DFT results

compound & space group & functional & lowest optical phonon at the zone centre (negative if imaginary) [cm⁻¹] \\
\hline
AgSbS2 & P2/c & PET-OMAD-S (machine-learned potential) & 29.32 \\